First-principles data

[MS-B86bl] TaAlSi [P3212], (0001) surface, 11.2 Å film: E_vac − EF = 3.86 eV
[r2SCAN] Ir3RhSi4 [Pm, no. 6], Ir_i^{0}, 32 atoms/cell (remark: doubtful: a label or description may not fit the structure that was computed): maximum host-atom displacement = 2.260 angstrom